Calculated properties

formula & method & Ta-N distance in the transition state (breaking bond) [Å] & magnitude of the transition state's imaginary frequency (rigid slab) [cm-1] & net Bader charge on the adsorbate in the transition state [e] & zero-point correction to the forward barrier [eV] \\
\hline
the reaction Ta(HN(CH3)2)(N(CH3)2)4(NH)* → Ta(N(CH3)2)4(NH)* + HN(CH3)2* on N-terminated ε-TaN(10-11) & rev-vdW-DF2 & 3.30 & 62 & -0.63 & -0.05 \\